{"compound": "ordered Sn₁.₅Si₁.₅Pb", "space_group": "Amm2", "system": "at 2 GPa", "method": "r2SCAN meta-GGA", "first-shell Sn bond distance (max.) [Å]": 2.876, "(V − V_0)/V_0 [%]": -3.744}
{"compound": "CaNi₂P₄", "space_group": "I4/mmm", "method": "HSE06 hybrid DFT", "electronic density of states near the Fermi level (within about 0.2 eV) [states/eV per atom]": 0.151}